TiNbFe4 [F-43m], on the lattice of ZrNbFe4 / DFT-PBE (remark: doubtful) / near-Fermi-level density of states (DOS, window half-width ≈ 0.2 eV): 1.203 states/eV per atom / spin polarization near the Fermi level: -25.42 % / largest local spin magnetic moment μ_spin: 1.820 μB